First-principles data

| crystal | symmetry | system | theory | work function [eV] |
|---|---|---|---|---|
| (10-11) Ca4Pt3 surface | R-3m | film thickness 8.3 Å | PBEsol | 2.45 |
| (11-20) InAuCuBi surface | P3m1 | film thickness 6.5 Å | PBEsol | 4.47 |
| (10-10) Ru2Ir2CuAl3 surface | R-3m | film thickness 3.6 Å | HSE06 | 4.39 |
| Co4Ni3 | Immm | (100) surface, 4.9 Å film | PBEsol | 4.58 |
| (101) Ti5Co3Al2 surface | P4/mmm | film thickness 11.3 Å | PBEsol | 3.88 |
| (100) Zr2PtGe2 surface | P4/mbm | film thickness 13.1 Å | HSE06 | 3.47 |
| Hf2Nb2CN3 | P2/m | (110) surface, 10.7 Å film | HSE06 | 3.70 |
| V4W5 | C2/m | (010) surface, 8.6 Å film | HSE06 | 4.91 |
| (101) PrZnSbO surface | P4/nmm | film thickness 3.7 Å | PBEsol | 3.41 |
| (001) Au5Ag2In3 surface | C2/c | film thickness 7.7 Å | HSE06 | 4.42 |
| (001) Pd8InSn2 surface | Immm | film thickness 18.2 Å | PBEsol | 4.82 |
| (100) CoAuCu4Sn6 surface | C2/m | film thickness 6.2 Å | SG4 | 4.26 |